First-principles data

Within GFN1-xTB (tight binding), Pb5Se4Te (C2/m) is found to have a Voigt–Reuss–Hill shear modulus of 48.73 GPa, a Young's modulus (Voigt–Reuss–Hill average) of 125.0 GPa, a Hill-averaged Poisson ratio of 0.282, a vL (polycrystal) of 4.181 km/s, a polycrystalline transverse sound velocity of 2.302 km/s and a Debye temperature from elastic constants of 255.5 K. SnPtS3Se (C2/m, #12) was studied in PET-OMAD-S (machine-learned potential), where its Voigt–Reuss–Hill shear modulus equals 24.08 GPa, its Young's modulus (Voigt–Reuss–Hill average) equals 60.13 GPa, its Hill-averaged Poisson ratio equals 0.249, its vL (polycrystal) equals 3.459 km/s, its polycrystalline transverse sound velocity equals 2.001 km/s and its Debye temperature from elastic constants equals 234.2 K. KIn3Br4 (Cmmm, #65) was studied in DFT-PBEsol, where its Voigt–Reuss–Hill shear modulus equals 6.59 GPa, its Young's modulus (Voigt–Reuss–Hill average) equals 17.78 GPa, its Hill-averaged Poisson ratio equals 0.348, its vL (polycrystal) equals 2.591 km/s and its polycrystalline transverse sound velocity equals 1.250 km/s. Er2SbO2 (I4/mmm, #139) was studied in SevenNet-l3i5 (machine-learned potential), where its Voigt–Reuss–Hill shear modulus equals 25.72 GPa, its Young's modulus (Voigt–Reuss–Hill average) equals 69.13 GPa, its elastic constant C11 equals 131.1 GPa, its elastic constant C12 equals 83.84 GPa, its elastic constant C13 equals 38.06 GPa and its elastic constant C33 equals 102.2 GPa. Within DFT-PBEsol, CuHg2AlSe4 (I-4) is found to have a Voigt–Reuss–Hill shear modulus of 20.44 GPa, a Young's modulus (Voigt–Reuss–Hill average) of 55.12 GPa, an elastic constant C11 of 78.00 GPa, an elastic constant C12 of 53.12 GPa, an elastic constant C13 of 52.49 GPa and an elastic constant C33 of 74.68 GPa. Y2CoCuC (P4/mmm, #123) was studied in PET-OMat-S (machine-learned potential), where its Voigt–Reuss–Hill shear modulus equals 57.68 GPa, its Young's modulus (Voigt–Reuss–Hill average) equals 147.1 GPa, its elastic constant C11 equals 217.2 GPa, its elastic constant C12 equals 40.28 GPa, its elastic constant C13 equals 39.22 GPa and its elastic constant C33 equals 326.1 GPa. Within PET-OMat-S (machine-learned potential), TaNb5N10 (Cm, #8) is found to have a Voigt–Reuss–Hill shear modulus of 85.30 GPa, a Young's modulus (Voigt–Reuss–Hill average) of 225.4 GPa, a frequency of the highest optical mode at Γ in the computed cell of 830.9 cm^-1, a mixing energy relative to Ta3N5 and Nb3N5 in the Cmcm structure of 1.201 meV/atom, a Hill-averaged Poisson ratio of 0.321 and a vL (polycrystal) of 7.254 km/s. Al3PAs2 (I-4m2, #119) was studied in GFN1-xTB (tight binding), where its Voigt–Reuss–Hill shear modulus equals 31.25 GPa, its Young's modulus (Voigt–Reuss–Hill average) equals 81.33 GPa, its elastic constant C11 equals 118.0 GPa, its elastic constant C12 equals 32.13 GPa, its elastic constant C13 equals 54.63 GPa and its elastic constant C33 equals 95.27 GPa. Within PET-OMat-S (machine-learned potential), Li2CrOBr5 (Cm, #8) is found to have a Voigt–Reuss–Hill shear modulus of 5.42 GPa, a Young's modulus (Voigt–Reuss–Hill average) of 13.85 GPa, a Hill-averaged Poisson ratio of 0.278, a vL (polycrystal) of 2.393 km/s, a polycrystalline transverse sound velocity of 1.326 km/s and a Debye temperature from elastic constants of 143.4 K. TaIrAu (Imm2, #44) was studied in SevenNet-0 (machine-learned potential) (remark: doubtful: it relaxed to a cell whose proportions differ from the given one's by over 8%), where its Voigt–Reuss–Hill shear modulus equals 29.11 GPa, its Young's modulus (Voigt–Reuss–Hill average) equals 82.53 GPa, its Hill-averaged Poisson ratio equals 0.417, its vL (polycrystal) equals 3.324 km/s, its polycrystalline transverse sound velocity equals 1.253 km/s and its Debye temperature from elastic constants equals 164.6 K. Nb2Ni (P63/mmc, #194) was studied in MACE-MPA-0 (machine-learned potential), where its Voigt–Reuss–Hill shear modulus equals 41.67 GPa, its Young's modulus (Voigt–Reuss–Hill average) equals 115.7 GPa, its Hill-averaged Poisson ratio equals 0.388, its vL (polycrystal) equals 5.149 km/s, its polycrystalline transverse sound velocity equals 2.205 km/s and its Debye temperature from elastic constants equals 295.7 K. Cu2Al7 (P-31m, #162) was studied in EAM (force field), where its Voigt–Reuss–Hill shear modulus equals 36.04 GPa, its Young's modulus (Voigt–Reuss–Hill average) equals 96.19 GPa, its elastic constant C11 equals 148.8 GPa, its elastic constant C12 equals 73.96 GPa, its elastic constant C13 equals 66.70 GPa and its elastic constant C33 equals 159.2 GPa. Within PET-OMAD-S (machine-learned potential), Li2ZnSiTe4 (I-42m) is found to have a Voigt–Reuss–Hill shear modulus of 11.83 GPa, a Young's modulus (Voigt–Reuss–Hill average) of 31.32 GPa, an elastic constant C11 of 45.52 GPa, an elastic constant C12 of 27.06 GPa, an elastic constant C13 of 23.52 GPa and an elastic constant C33 of 33.36 GPa. Within MACE-MPA-0 (machine-learned potential), KScSeTe (R3m, #160) is found to have a Voigt–Reuss–Hill shear modulus of 20.94 GPa, a Young's modulus (Voigt–Reuss–Hill average) of 52.14 GPa, an elastic constant C11 of 65.76 GPa, an elastic constant C12 of 17.47 GPa, an elastic constant C13 of 19.22 GPa and an elastic constant C33 of 63.70 GPa. Within MACE-MPA-0 (machine-learned potential), ZnAg2SnTe4 (I-42m, #121) is found to have a Voigt–Reuss–Hill shear modulus of 10.53 GPa, a Young's modulus (Voigt–Reuss–Hill average) of 28.75 GPa, an elastic constant C11 of 41.60 GPa, an elastic constant C12 of 31.45 GPa, an elastic constant C13 of 31.61 GPa and an elastic constant C33 of 47.79 GPa. YGa2AlN4 (Pm) was studied in SevenNet-l3i5 (machine-learned potential), where its Voigt–Reuss–Hill shear modulus equals 58.16 GPa, its Young's modulus (Voigt–Reuss–Hill average) equals 154.3 GPa, its Hill-averaged Poisson ratio equals 0.327, its vL (polycrystal) equals 6.729 km/s, its polycrystalline transverse sound velocity equals 3.415 km/s and its Debye temperature from elastic constants equals 485.1 K. Within Stillinger-Weber (force field), Zn8S3SeTe4 (P3m1, #156) is found to have a Voigt–Reuss–Hill shear modulus of 35.59 GPa, a Young's modulus (Voigt–Reuss–Hill average) of 94.46 GPa, an elastic constant C11 of 163.1 GPa, an elastic constant C12 of 81.50 GPa, an elastic constant C13 of 55.93 GPa and an elastic constant C33 of 122.1 GPa. Pt3Tl (Pm-3m, #221) was studied in PET-OMAD-S (machine-learned potential), where its Voigt–Reuss–Hill shear modulus equals 51.54 GPa, its Young's modulus (Voigt–Reuss–Hill average) equals 142.7 GPa, its frequency of the highest optical mode at Γ in the computed cell equals 171.8 cm^-1, its Hill-averaged Poisson ratio equals 0.384, its vL (polycrystal) equals 3.704 km/s and its polycrystalline transverse sound velocity equals 1.606 km/s. Within MACE-MPA-0 (machine-learned potential), LuAuO2 (P63/mmc, #194) is found to have a Voigt–Reuss–Hill shear modulus of 42.51 GPa, a Young's modulus (Voigt–Reuss–Hill average) of 115.2 GPa, an elastic constant C11 of 199.6 GPa, an elastic constant C12 of 75.31 GPa, an elastic constant C13 of 95.70 GPa and an elastic constant C33 of 274.7 GPa. BaSiSe3 (C2/m) was studied in SevenNet-0+D3(BJ) (machine-learned potential), where its Voigt–Reuss–Hill shear modulus equals 7.67 GPa, its Young's modulus (Voigt–Reuss–Hill average) equals 20.52 GPa, its Hill-averaged Poisson ratio equals 0.337, its vL (polycrystal) equals 2.585 km/s, its polycrystalline transverse sound velocity equals 1.281 km/s and its Debye temperature from elastic constants equals 140.0 K. Within SevenNet-0 (machine-learned potential), MgPb3Ga4O10 (P1, #1) is found to have a Voigt–Reuss–Hill shear modulus of 25.05 GPa, a Young's modulus (Voigt–Reuss–Hill average) of 64.98 GPa, a Hill-averaged Poisson ratio of 0.297, a vL (polycrystal) of 3.645 km/s, a polycrystalline transverse sound velocity of 1.958 km/s and a Debye temperature from elastic constants of 262.1 K. ScWV4 (F-43m, #216) was studied in PET-OMAD-S (machine-learned potential), where its Voigt–Reuss–Hill shear modulus equals 31.19 GPa, its Young's modulus (Voigt–Reuss–Hill average) equals 88.04 GPa, its elastic constant C11 equals 204.4 GPa, its elastic constant C12 equals 146.0 GPa, its elastic constant C44 equals 32.57 GPa and its Hill-averaged Poisson ratio equals 0.411. Within PET-OMAD-S (machine-learned potential), Al2SnS (I-42d, #122) is found to have a Voigt–Reuss–Hill shear modulus of 22.23 GPa, a Young's modulus (Voigt–Reuss–Hill average) of 58.59 GPa, an elastic constant C11 of 72.29 GPa, an elastic constant C12 of 46.71 GPa, an elastic constant C13 of 42.27 GPa and an elastic constant C33 of 74.83 GPa. Within hybrid DFT (HSE06), ZrTiGe2Te2 (P4mm, #99) is found to have a Voigt–Reuss–Hill shear modulus of 70.42 GPa, a Young's modulus (Voigt–Reuss–Hill average) of 171.2 GPa, an elastic constant C11 of 184.5 GPa, an elastic constant C12 of 68.98 GPa, an elastic constant C13 of 57.92 GPa and an elastic constant C33 of 165.9 GPa.